Simulation summary

compound  case  theory  remark  ε̄_d(min) − EV of the Nb d level in the conduction band, minority spin [eV]  lowest energy of the minority-spin Nb d-like level lying in the conduction band, measured from the valence-band maximum [eV]  top of the minority-spin Nb d level in the conduction band above the valence band edge [eV]  filling fraction of the minority-spin Nb d level resonant with the conduction band [%]  Nb site projection of the spin-minority Nb d-derived conduction-band state [%]
Nb-doped MgZnO2 (Pmc2₁), 6.25% Nb_Mg, 1.3×10²¹ cm⁻³  ordered-alloy model without spin-orbit coupling, periodic arrangement of neutral dopant atoms, undoped bulk r2SCAN cell dimensions  LAK on r2SCAN geometries  not checked against measurements  5.85  5.43  7.02  0.0  57